1. La$_9$CSb$_5$O$_4$ (space group P4/n): r2SCAN+rVV10 g(E$_F$) 0.11 per eV per atom